Computed values

At the DFT (r2SCAN) level, an H on metal at an O vacancy holding two H (charge 0) in amorphous Ga-Zn oxide (Ga:Zn = 1:5) (remark: such values missed their lab check, which had only other elements; a learned potential made the glass; some sites include a lasting rearrangement of the glass) shows a mean magnitude of the ²H quadrupolar coupling constant C_Q over 4 sites of 0.074 MHz, a ²H C_Q magnitude (min. of 4 sites) of 0.058 MHz, a largest ²H NMR quadrupolar coupling magnitude C_Q in a set of 4 sites of 0.090 MHz and a ²H NQCC (C_Q) magnitude scatter (1σ, N = 4 sites) of 0.016 MHz.
According to HSE06 on r2SCAN geometries, a hydroxyl's H at interstitial H (charge +1) in low-density a-InGaZnO4 model with ρ = 5.53 g·cm⁻³ (remark: such values missed their lab check, which had only other elements; a learned potential made the glass; some sites aren't minima in HSE06; some sites include a lasting rearrangement of the glass) has a mean magnitude of the ²H quadrupolar coupling constant C_Q over 32 sites of 0.254 MHz, a ²H C_Q magnitude (min. of 32 sites) of 0.125 MHz, a largest ²H NMR quadrupolar coupling magnitude C_Q in a set of 32 sites of 0.310 MHz, a ²H NQCC (C_Q) magnitude scatter (1σ, N = 32 sites) of 0.047 MHz, a ²H nuclear quadrupole coupling constant C_Q for H on O coordinated to 1 Ga and 2 Zn (mean absolute value, 5 sites) of 0.266 MHz and a size of the quadrupole coupling C_Q of ²H (mean over the 4 sites where its O is bonded to 2 In) of 0.257 MHz.
At the LAK on r2SCAN geometries level, a hydroxyl's H at interstitial H (charge +1) in a-Ga2O3 (remark: such values missed their lab check, which had only other elements; a learned potential made the glass; some sites include a lasting rearrangement of the glass) shows a mean magnitude of the ²H quadrupolar coupling constant C_Q over 16 sites of 0.239 MHz, a ²H C_Q magnitude (min. of 16 sites) of 0.168 MHz, a largest ²H NMR quadrupolar coupling magnitude C_Q in a set of 16 sites of 0.293 MHz and a ²H NQCC (C_Q) magnitude scatter (1σ, N = 16 sites) of 0.046 MHz.
At the HSE06 on r2SCAN geometries level, an H on metal at an O vacancy holding one H (charge -1; with two electrons trapped on metals) in amorphous In-Ga-Zn oxide (In:Ga:Zn = 5:1:3) (remark: such values missed their lab check, which had only other elements; a learned potential made the glass; most sites may ionize in a larger cell; most sites are probably less stable than at charge +1) shows a mean magnitude of the ²H quadrupolar coupling constant C_Q over 6 sites of 0.067 MHz, a ²H C_Q magnitude (min. of 6 sites) of 0.036 MHz, a largest ²H NMR quadrupolar coupling magnitude C_Q in a set of 6 sites of 0.089 MHz and a ²H NQCC (C_Q) magnitude scatter (1σ, N = 6 sites) of 0.023 MHz.
At the HSE06 on r2SCAN geometries level, a hydroxyl's H at interstitial H (charge -1; with two electrons trapped on metals) in amorphous 1:2:1 indium-gallium-zinc oxide (remark: such values missed their lab check, which had only other elements; a learned potential made the glass; some sites may ionize in a larger cell; most sites include a lasting rearrangement of the glass; most sites are probably less stable than at charge +1) shows a mean magnitude of the ²H quadrupolar coupling constant C_Q over 16 sites of 0.243 MHz, a ²H C_Q magnitude (min. of 16 sites) of 0.172 MHz, a largest ²H NMR quadrupolar coupling magnitude C_Q in a set of 16 sites of 0.304 MHz, a ²H NQCC (C_Q) magnitude scatter (1σ, N = 16 sites) of 0.052 MHz, a ²H nuclear quadrupole coupling constant C_Q for H on O coordinated to 1 Ga and 1 Zn (mean absolute value, 3 sites) of 0.251 MHz and a ²H nuclear quadrupole coupling constant C_Q for H on O coordinated to 1 In and 1 Ga (mean absolute value, 5 sites) of 0.220 MHz.
At the DFT (r2SCAN) level, an H on metal at an O vacancy holding two H (charge 0) in amorphous In-Zn oxide (In:Zn = 1:3) (remark: such values missed their lab check, which had only other elements; a learned potential made the glass; some sites include a lasting rearrangement of the glass) shows a mean magnitude of the ²H quadrupolar coupling constant C_Q over 8 sites of 0.065 MHz, a ²H C_Q magnitude (min. of 8 sites) of 0.050 MHz, a largest ²H NMR quadrupolar coupling magnitude C_Q in a set of 8 sites of 0.076 MHz, a ²H NQCC (C_Q) magnitude scatter (1σ, N = 8 sites) of 0.011 MHz, a size of the quadrupole coupling C_Q of ²H (mean over the 3 sites where it's bonded to 1 In and 1 Zn) of 0.069 MHz and a size of the quadrupole coupling C_Q of ²H (mean over the 3 sites where it's bonded to 2 Zn) of 0.067 MHz.
According to DFT (r2SCAN), an H on metal at an O vacancy holding two H (charge 0) in amorphous In-Ga-Zn oxide (In:Ga:Zn = 2:1:1) (remark: such values missed their lab check, which had only other elements; a learned potential made the glass; some sites include a lasting rearrangement of the glass) has a mean magnitude of the ²H quadrupolar coupling constant C_Q over 12 sites of 0.059 MHz, a ²H C_Q magnitude (min. of 12 sites) of 0.026 MHz, a largest ²H NMR quadrupolar coupling magnitude C_Q in a set of 12 sites of 0.089 MHz and a ²H NQCC (C_Q) magnitude scatter (1σ, N = 12 sites) of 0.022 MHz.
At the LAK on r2SCAN geometries level, an H on metal at interstitial H (charge -1) in amorphous In-Ga-Zn oxide (In:Ga:Zn = 1:1:4) (remark: such values missed their lab check, which had only other elements; a learned potential made the glass; some sites include a lasting rearrangement of the glass; most sites probably have a lower form) shows a mean magnitude of the ²H quadrupolar coupling constant C_Q over 16 sites of 0.062 MHz, a ²H C_Q magnitude (min. of 16 sites) of 0.034 MHz, a largest ²H NMR quadrupolar coupling magnitude C_Q in a set of 16 sites of 0.087 MHz, a ²H NQCC (C_Q) magnitude scatter (1σ, N = 16 sites) of 0.016 MHz, a size of the quadrupole coupling C_Q of ²H (mean over the 3 sites where it's bonded to 1 In and 1 Zn) of 0.058 MHz and a size of the quadrupole coupling C_Q of ²H (mean over the 6 sites where it's bonded to 2 Zn) of 0.054 MHz.